DFT results

Compound, Space group, Theory, Maximum atom-resolved spin moment [μ_B]
MnGa₂S₂Se₂, No. 1, AK13, 4.474